First-principles data

PbSrTi2O6 in I-42m, on the lattice of PbSrSn2O6 / revPBE (remark: doubtful) / conduction-band effective mass 0.71 mₑ
cubic K3InCl6 in Fm-3m, at 1.5 GPa / LAK / conduction-band effective mass 0.47 mₑ
Sc2In2Al3N7 in R3m, -1% biaxial strain in the (0001) plane / DFT-PBEsol / conduction-band effective mass 0.51 mₑ
cubic Mg3CdO4 in Pm-3m, +2% biaxial strain in the (001) plane, other dimensions held / BLYP / conduction-band effective mass 0.22 mₑ
orthorhombic Ga4Al2P5As in Pmm2, -1.5% uniaxial strain along [010] / DFT-r2SCAN / conduction-band effective mass 0.39 mₑ
tetragonal RbLaAu4O8 in I-4, -2.4% biaxial strain in the (001) plane / WC (remark: doubtful: the k-points may have missed a band edge, or a crossing of bands) / conduction-band effective mass 1.17 mₑ
trigonal W2SSe3 in P3m1, -0.5% uniaxial strain along [1-100] / GFN1-xTB (tight binding) (remark: doubtful) / conduction-band effective mass 0.60 mₑ
protoenstatite (MgSiO3), +2.4% biaxial strain in the (001) plane / DFT (LDA) / conduction-band effective mass 0.43 mₑ
B3 AlP, +1.6% biaxial strain in the (001) plane / DFT (LDA) / conduction-band effective mass 0.34 mₑ
rhombohedral Cd2PI in R3m / r2SCAN+rVV10 / conduction-band effective mass 0.10 mₑ
monoclinic Cd4Sb6ICl in C2 / DFT-PBE / conduction-band effective mass 0.26 mₑ
rhombohedral Sc2FeBiO6 in R3 / DFT-PBE (remark: doubtful) / conduction-band effective mass 3.85 mₑ
cubic perovskite BaTiO3, +3% uniaxial strain along [001] / WC / conduction-band effective mass 0.59 mₑ; vs observed: unstrained BaTiO3 (phase not stated): electron mass 10 m_e (smallest effective mass, slightly oxygen-deficient)
monoclinic WMoSe4 in C2/m, -1.5% uniaxial strain along [010] / PBE+D3(BJ) (remark: doubtful) / conduction-band effective mass 0.47 mₑ
rhombohedral ScIn2GaO6 in R3, -1% uniaxial strain along [1-100] / DFT-PBE / conduction-band effective mass 0.29 mₑ
orthorhombic KSnI2Br in Amm2 / DFT-PBEsol / conduction-band effective mass 0.11 mₑ
tetragonal Li2SbNbO6 in P4/m / DFT-PBE / conduction-band effective mass 0.33 mₑ
Sn3SiGe5C9 in P31m, +2% biaxial strain in the (0001) plane / DFT-PBEsol / conduction-band effective mass 0.33 mₑ
orthorhombic Ca3AsSb in Pmm2, +2% biaxial strain in the (001) plane / LAK / conduction-band effective mass 0.77 mₑ
monoclinic LiBiI4 in C2/m / r2SCAN+D3(BJ) / conduction-band effective mass 0.50 mₑ
rhombohedral LiBiO2 in R-3m / DFT-PBEsol / conduction-band effective mass 0.37 mₑ
monoclinic SnSi2Ge3 in Cc, +1.5% biaxial strain in the (001) plane / DFT-r2SCAN / conduction-band effective mass 0.13 mₑ
ZrGeO4 in Cmmm / rSCAN / conduction-band effective mass 0.40 mₑ
monoclinic HfSnSi2O8 in P2 / DFT-PBE / conduction-band effective mass 0.46 mₑ
trigonal SnTiS4 in P3m1, on the lattice of SnGeS4 / PBE+D3(BJ) / conduction-band effective mass 0.81 mₑ
rhombohedral Al2AsSb in R3m / MS2 / conduction-band effective mass 0.13 mₑ
fluorite ZrO2 / DFT-PBE / conduction-band effective mass 0.81 mₑ
monoclinic Y5LuTa2O14 in C2/m / DFT-PBE (remark: doubtful) / conduction-band effective mass 2.01 mₑ
Al4PAs3 in Pmm2 / DFT-PBEsol / conduction-band effective mass 0.30 mₑ
rutile (TiO2), -1.5% biaxial strain in the (001) plane / DFT-PBE (remark: doubtful) / conduction-band effective mass 0.88 mₑ; vs observed: unstrained TiO2 (anatase, I41/amd): electron mass 1 m_e (smallest effective mass, slightly oxygen-deficient)
LiInHf2O6 in Pmm2 / DFT-PBE / conduction-band effective mass 0.55 mₑ
monoclinic Hf3Si3N8 in Pm / DFT-PBEsol / conduction-band effective mass 0.65 mₑ